First-principles data

r2SCAN gives Ba6MgAl2 [No. 71] an Al–Al nearest-neighbor distance of 2.63 Å, a closest Ba–Al contact distance of 3.57 Å and a closest Ba–Mg contact distance of 3.82 Å.
r2SCAN gives KPbVO4 [Pnma] a r2SCAN band gap without spin-orbit coupling of 3.60 eV.
r2SCAN gives Pd2OF2 [No. 1] an average Pd Bader charge of 1.02 e, an average O Bader charge of -0.80 e and an average F Bader charge of -0.62 e.
r2SCAN+rVV10 gives Cs2RbBi2Br9 [No. 150] a magnitude of the Rb quadrupole coupling constant of 2.37 MHz, a highest zero-field quadrupole resonance frequency of the Rb nuclei of 1.18 MHz, a principal component of the electric field gradient at the bismuth site of -2.98 ×10²¹ V/m², an electric field gradient asymmetry η at the bismuth nucleus of 0.00, a magnitude of the Bi quadrupole coupling constant of 30.4 MHz and a highest zero-field quadrupole resonance frequency of the Bi nuclei of 5.06 MHz.
r2SCAN gives Ta2Co3Si [P63/mmc] a real part of the dielectric function at 633 nm of 4.1 and an imaginary dielectric function ε2(633 nm) of 21.
r2SCAN+rVV10 predicts that C12H12N2S2 [No. 4] has a density of states effective mass for electrons of 7.8 m0, an effective density of states in the conduction band at room temperature of 5.5e+20 cm^-3, a splitting between the lowest and second-lowest conduction bands of 0.00 eV, an effective hole mass of 4.0 m0, a hole DOS mass mdh of 3.9 m0 and a valence band effective density of states Nv at room temperature of 1.9e+20 cm^-3.
r2SCAN predicts that BaMg2PdZn [No. 123] has a closest Pd–Zn contact distance of 2.51 Å, a closest Mg–Pd contact distance of 2.54 Å and a closest Ba–Mg contact distance of 3.57 Å.
r2SCAN predicts that Pt2ZrAl [No. 194] has a 4d-projected electron count per Zr site in the occupied bands of 2.9, a barycentre of the filled part of the Zr 4d band referenced to the Fermi energy of -2.78 eV, a 5d-projected electron count per Pt site in the occupied bands of 8.9, a barycentre of the filled part of the Pt 5d band referenced to the Fermi energy of -3.93 eV, a 3p-projected electron count per Al site in the occupied bands of 2.4 and a barycentre of the filled part of the Al 3p band referenced to the Fermi energy of -3.49 eV.
r2SCAN predicts that HfZrTiPd4As4 [Pm] has a D(EF) of 0.13 per eV per atom.
r2SCAN gives La2Ni3Zn2 [No. 12] a R at λ = 450 nm of 51 %, a R at λ = 550 nm of 53 %, a R at λ = 633 nm of 53 % and a R at λ = 650 nm of 53 %.
r2SCAN+rVV10 gives RbCaLaCl6 [No. 163] a V/N of 34 Å3/atom.
r2SCAN predicts that Nb5Ir [No. 65] has a 4d-projected electron count per Nb site in the occupied bands of 4.2, a barycentre of the filled part of the Nb 4d band referenced to the Fermi energy of -2.14 eV, a 5d-projected electron count per Ir site in the occupied bands of 7.7 and a barycentre of the filled part of the Ir 5d band referenced to the Fermi energy of -3.74 eV.